Within PBE+D3(BJ), TlAg (Pm-3m) (remark: doubtful) is found to have a density of states within about 0.4 eV of the Fermi level of 0.346 states/eV per atom and an energy of mixing from Tl and Ag in the Im-3m structure of 145.9 meV/atom. Within DFT-LDA, a neutral O interstitial in Mo6InAs (Pm-3) (32-atom cell) is found to have a density of states within about 0.4 eV of the Fermi level of 0.560 states/eV per atom. Within DFT (r2SCAN), HfMoC2 (P-3m1) is found to have a density of states within about 0.4 eV of the Fermi level of 0.332 states/eV per atom. Within PBE+D3(BJ), neutral Va_{Pt} (site 2 of 4) in Pt4S3Se5 (P3m1) (36-atom cell) (remark: doubtful: the average over energy may be far from the value at the Fermi level itself, and can even change the other way) is found to have a density of states within about 0.4 eV of the Fermi level of 0.317 states/eV per atom. α-SnO (under +1.2% of biaxial strain in the (001) plane) was studied in PBE+D3(BJ), where its density of states within about 0.4 eV of the Fermi level equals 0.034 states/eV per atom. Neutral Va_{N} (site 2 of 2) in δ-MoN (P63mc) (32-atom cell) was studied in DFT (r2SCAN), where its density of states within about 0.4 eV of the Fermi level equals 0.387 states/eV per atom. Within DFT-LDA, Ti4CN3 (Pmmm) is found to have a density of states within about 0.4 eV of the Fermi level of 0.368 states/eV per atom. Within DFT (r2SCAN), neutral Va_{P} in In2PSb (R3m) (28-atom cell) is found to have a density of states within about 0.4 eV of the Fermi level of 0.233 states/eV per atom. Sr3Ta2NbO9 (P-3m1) was studied in DFT (PBEsol), where its density of states within about 0.4 eV of the Fermi level equals 0.223 states/eV per atom and its energy of mixing from SrTaO3 and SrNbO3 in the Pm-3m structure equals -6.798 meV/atom. Within TPSS, ZrTiGe2Si2 (C2) is found to have a density of states within about 0.4 eV of the Fermi level of 0.342 states/eV per atom. C substituting for N (next to 5 Hf and 1 Ti) in HfTiN2 (P4/nmm) (12.5% C) was studied in DFT (PBE), where its density of states within about 0.4 eV of the Fermi level equals 0.374 states/eV per atom. Si4CGe3 (Amm2) was studied in PBE+D3, where its density of states within about 0.4 eV of the Fermi level equals 0.144 states/eV per atom. Al_{Ge} (next to 2 Si and 2 Sn) in Sn5Ge3Si2 (Cm) (16.7% Al) was studied in DFT (PBE), where its density of states within about 0.4 eV of the Fermi level equals 0.163 states/eV per atom. MgYAg (P31m) was studied in DFT (PBEsol), where its density of states within about 0.4 eV of the Fermi level equals 0.850 states/eV per atom. Within DFT-LDA, a neutral Al-on-Ga antisite (site 1 of 3) in AlGa3N2P2 (P3m1) (under +2.4% of biaxial strain in the (0001) plane, 32-atom cell) is found to have a density of states within about 0.4 eV of the Fermi level of 0.071 states/eV per atom. Within LAK, As_{Sb} in ZrTiAl2Sb2 (F222) (25% As) is found to have a density of states within about 0.4 eV of the Fermi level of 0.403 states/eV per atom.